Calculated properties

titanium trichloride, nanosheet
functional: HSEsol
largest local spin magnetic moment μ_spin: 0.887 μ_B

La2YLuO6 [P21/c], Ti substitutional on Lu (Ti(Lu)), 1 of 4 replaced
functional: DD-PBE0
remark: doubtful
calculated largest spacing between adjacent energy levels near the Fermi level: 3.255 eV

chromium(III) oxide [Immm]
functional: HSE06
remark: not the ground state
largest local spin magnetic moment μ_spin: 2.880 μ_B
measured: Cr2O3 (corundum, R-3c): ordered moment = 2.8 μB (for Cr, neutron diffraction)

ordered In0.25Al0.75As0.75Sb0.25 [R3m]
functional: WC
directionally averaged hole effective mass (harmonic mean): 0.177 m₀

orthorhombic perovskite YGaO3, P substitutional on O (P(O)) (4-fold site), 1 of 24 replaced
functional: HSE06
cell length a: 5.569 angstrom
lattice constant b: 7.696 angstrom
c-axis lattice parameter: 5.321 angstrom
mean dopant–neighbour distance over the 4 closest atoms: 2.440 angstrom
volume change per atom: 4.187 %

Ti4AlN3 [P63/mmc], B substitutional on N (B(N)) (site 2 of 2), 4.17% B doping
functional: r2SCAN
cell length a: 2.989 angstrom
c-axis lattice parameter: 23.40 angstrom
mean dopant–neighbour distance over the 6 closest atoms: 2.120 angstrom
volume change per atom: 0.552 %

ordered Mg0.75Cd0.25O [Pmn21], Ca substitutional on Mg (Ca(Mg)) (site 2 of 2), 1 of 12 replaced
functional: B1WC
calculated largest spacing between adjacent energy levels near the Fermi level: 3.437 eV
calculated HOMO-LUMO gap: 3.437 eV

Ba2SrAg [Pnma], (010) facet, 16.6 Å thin film
functional: r²SCAN+rVV10
γ_surf: 0.45 J/m²